DFT results

crystal & theory & remark & result \\
\hline
the reaction CCHCHCHC(C)CHC* → CCHC(C)CHCHCC* + H* on Ru(0001) & harmonic transition-state theory on r2SCAN+rVV10//rev-vdW-DF2 & the same calculation in rev-vdW-DF2 missed its lab check on barriers & log10 of the rate constant of the forward reaction in s⁻¹ at 200 °C -0.3; log10 of the rate constant of the forward reaction in s⁻¹ at 300 °C 2.1; log10 of the rate constant of the forward reaction in s⁻¹ at 400 °C 3.9; log10 of the site-normalized backward rate constant in s⁻¹ at unit coverages, 300 °C 1.8 \\
reaction MoH((CH3)3CN)2Cl* + H* → Mo((CH3)3CN)2Cl* + H2* on Mo(110) & harmonic transition-state theory on RPBE//rev-vdW-DF2 & a ligand is bound by another atom than usual; probably too high; only an estimate, as no saddle converged; further bonds break past the saddle & log10 of the forward rate constant in s⁻¹ at 200 °C, per site at unit coverages -1.9; log10 of the forward rate constant in s⁻¹ at 300 °C, per site at unit coverages 1.1; log10 of the forward rate constant in s⁻¹ at 400 °C, per site at unit coverages 3.2 \\